DFT results

amorphous Ga-Zn-O with Ga:Zn = 1:5, Ga atom (neighbours O at 1.82, 1.84, 1.88 and 1.93 Å; nearest metal Zn at 3.03 Å; 4.77 Å from the defect) at an O vacancy (charge +1; the missing O was bonded to 2 Ga and 1 Zn; nearest metals Ga at 1.8 Å, Ga at 2.0 Å, Zn at 2.6 Å, Zn at 3.0 Å and Zn at 3.4 Å)
functional: LAK on r²SCAN geometries
remark: a learned potential made the glass; this form is never the stable one in HSE06
s-projected atomic spin population (PAW sphere): 0.003 electrons
atomic p spin population (PAW sphere): 0.005 electrons
on-site d spin population (PAW sphere): 0.001 electrons

glassy InGaZnO₄, O atom (neighbours Ga at 1.84 Å (which has 4 O), Zn at 2.00 Å (4 O), In at 2.09 Å (4 O); 2.84 Å from the defect) at an O vacancy (charge +1; the missing O was bonded to 2 In and 1 Ga; nearest metals In at 1.7 Å, Ga at 1.9 Å, In at 2.3 Å, Ga at 3.7 Å and Ga at 3.7 Å)
functional: HSE06 on r²SCAN geometries
remark: a learned potential made the glass; this form is never the stable one in HSE06
s-projected atomic spin population (PAW sphere): 0.002 electrons
atomic p spin population (PAW sphere): 0.041 electrons

amorphous In-Ga-O with In:Ga = 1:5, O atom (neighbours Ga at 1.78 Å (which has 3 O), Ga at 1.91 Å (4 O), Ga at 2.11 Å (5 O); 2.77 Å from the defect) at an O vacancy holding two H (charge +1; as H2; the missing O was bonded to 1 In and 2 Ga; nearest metals Ga at 1.9 Å, Ga at 2.2 Å, In at 2.4 Å, Ga at 3.3 Å and Ga at 3.6 Å)
functional: LAK on r²SCAN geometries
remark: a learned potential made the glass; this form is never the stable one in HSE06
s-projected atomic spin population (PAW sphere): 0.002 electrons
atomic p spin population (PAW sphere): 0.030 electrons

a-InGaZnO (In:Ga:Zn = 2:1:2), O atom (neighbours Ga at 1.86 Å (which has 4 O), Zn at 1.94 Å (3 O), Zn at 2.05 Å (4 O), Zn at 2.06 Å (4 O); 2.91 Å from the defect) at an O vacancy (charge +1; the missing O was bonded to 2 In and 2 Zn; nearest metals Zn at 1.8 Å, Zn at 1.9 Å, In at 2.2 Å, In at 2.6 Å and Ga at 3.3 Å)
functional: r2SCAN meta-GGA
remark: a learned potential made the glass; it may ionize in a larger cell; this form is never the stable one in HSE06
s-projected atomic spin population (PAW sphere): 0.007 electrons
atomic p spin population (PAW sphere): 0.046 electrons

amorphous In-Zn-O with In:Zn = 1:1, O atom (neighbours Zn at 1.89 Å (which has 3 O), Zn at 1.98 Å (4 O), In at 2.11 Å (6 O); 3.25 Å from the defect) at an O vacancy (charge +1; the missing O was bonded to 1 In and 3 Zn; nearest metals In at 1.7 Å, Zn at 2.2 Å, Zn at 2.4 Å, Zn at 2.9 Å and Zn at 3.3 Å)
functional: r2SCAN meta-GGA
remark: a learned potential made the glass; it may ionize in a larger cell; this form is never the stable one in HSE06
s-projected atomic spin population (PAW sphere): 0.004 electrons
atomic p spin population (PAW sphere): 0.054 electrons

a-InGaZnO (In:Ga:Zn = 4:1:1), In atom (neighbours O at 2.14, 2.15, 2.18, 2.22 and 2.48 Å; nearest metal Zn at 2.90 Å; 5.97 Å from the defect) at an O vacancy holding one H (charge 0; as H on metal; the missing O was bonded to 3 In and 1 Zn; nearest metals Zn at 1.6 Å, In at 2.1 Å, In at 2.2 Å, In at 3.6 Å and In at 3.6 Å)
functional: r2SCAN meta-GGA
remark: a learned potential made the glass; this form is never the stable one in HSE06
s-projected atomic spin population (PAW sphere): 0.016 electrons
atomic p spin population (PAW sphere): 0.021 electrons
on-site d spin population (PAW sphere): 0.011 electrons

a-InGaZnO (In:Ga:Zn = 1:1:4), Zn atom (neighbours O at 1.90, 1.94 and 2.07 Å; nearest metal Zn at 2.76 Å; 1.7 Å from the defect) at an O vacancy (charge +1; the missing O was bonded to 1 In and 3 Zn; nearest metals Zn at 1.7 Å, Zn at 1.7 Å, Zn at 1.9 Å, In at 2.4 Å and Ga at 3.6 Å)
functional: HSE06 on r²SCAN geometries
remark: a learned potential made the glass; this form is never the stable one in HSE06
s-projected atomic spin population (PAW sphere): 0.017 electrons
atomic p spin population (PAW sphere): 0.030 electrons
on-site d spin population (PAW sphere): 0.020 electrons

a-InGaZnO (In:Ga:Zn = 3:1:2), O atom (neighbours In at 2.11 Å (which has 4 O), In at 2.19 Å (6 O), In at 2.22 Å (6 O), In at 2.35 Å (6 O); 2.61 Å from the defect) at an O vacancy (charge +1; the missing O was bonded to 2 In and 1 Ga; nearest metals Ga at 1.7 Å, In at 2.2 Å, In at 2.4 Å, Ga at 3.2 Å and Zn at 3.4 Å)
functional: r2SCAN meta-GGA
remark: a learned potential made the glass; it may ionize in a larger cell; this form is never the stable one in HSE06
s-projected atomic spin population (PAW sphere): 0.009 electrons
atomic p spin population (PAW sphere): 0.084 electrons